Calculated properties

| formula | symmetry | theory | volume, as a learned potential alone relaxes it [Å³ per atom] | formation energy, as a learned potential alone relaxes it [eV per atom] | energy above rivals, as a learned potential alone relaxes it [meV per atom] |
|---|---|---|---|---|---|
| Sc₂HfReC₄ (scandium hafnium rhenium carbide) | R3̄m | a learned potential, which relaxed it where DFT didn't | 11.54 | -0.477 | 201 |
| intermetallic ScReAl | Imma | a learned potential, which relaxed it where DFT didn't | 17.03 | -0.424 | 21 |
| ScMo4GaSi2 | C2/m | a learned potential, which relaxed it where DFT didn't | 15.20 | -0.333 | 150 |
| CaY₅As₄ (calcium yttrium arsenide) | R3̄m | a learned potential, which relaxed it where DFT didn't | 27.80 | -1.356 | 65 |
| intermetallic NbW₂Al | P4₂/mmc | the learned potential PET-MAD, at its own relaxed structure and not DFT's | 16.02 | -0.122 | 75 |
| Sc2Zr2S5 | P-3m1 | a learned potential, which relaxed it where DFT didn't | 18.92 | -1.871 | 185 |
| Zr₃Mo₂Si₃B | P6₃/mcm | a learned potential, which relaxed it where DFT didn't | 15.32 | -0.746 | 78 |
| CaTeBrF | P4/nmm | a learned potential, which relaxed it where DFT didn't | 23.70 | -2.436 | 56 |
| Sc3AuBe3Si2 | P-62m | a learned potential, which relaxed it where DFT didn't | 14.87 | -0.609 | -10 |
| SrRh₂BP | I4mm | a learned potential, which relaxed it where DFT didn't | 16.61 | -0.760 | 40 |
| CsPtSi (cesium platinum silicide) | Pnma | a learned potential, which relaxed it where DFT didn't | 32.72 | -0.313 | 125 |
| SrSbTe2 | P4/nmm | a learned potential, which relaxed it where DFT didn't | 33.76 | -0.920 | 144 |
| AgSn4Sb4P | P3m1 | a learned potential, which relaxed it where DFT didn't | 26.58 | 0.077 | 113 |
| Tc₅CoRhGe (technetium cobalt rhodium germanide) | Amm2 | a learned potential, which relaxed it where DFT didn't | 13.56 | -0.039 | 118 |
| MgZnMo3N5 | P3m1 | a learned potential, which relaxed it where DFT didn't | 9.70 | -0.583 | 28 |
| Li₂GeTe₂ | Pmn2₁ | a learned potential, which relaxed it where DFT didn't | 23.19 | -0.683 | 76 |
| PbPtO3 | Cmcm | a learned potential, which relaxed it where DFT didn't | 12.81 | -0.824 | 23 |
| NiAl (nickel monoaluminide) | P2₁3 | a learned potential, which relaxed it where DFT didn't | 12.09 | -0.646 | 25 |
| Ba₂CaF₆ (barium calcium fluoride) | P6̄2m | a learned potential, which relaxed it where DFT didn't | 15.38 | -4.159 | 63 |
| Hf₄PdSb (hafnium palladium antimonide) | I422 | the learned potential PET-MAD, at its own relaxed structure and not DFT's | 20.94 | -0.490 | 34 |
| LaCo₂H₆ (lanthanum cobalt hydride) | P6/mmm | a learned potential, which relaxed it where DFT didn't | 8.26 | -0.335 | 26 |
| intermetallic Mo₅Pt₂Cd | P4/mmm | a learned potential, which relaxed it where DFT didn't | 15.90 | -0.036 | 159 |
| Lu4RuBr4 | P-3m1 | a learned potential, which relaxed it where DFT didn't | 26.07 | -1.243 | 160 |
| intermetallic MgCuGaAl₄ | P4/mmm | the learned potential PET-MAD, at its own relaxed structure and not DFT's | 16.70 | -0.013 | 126 |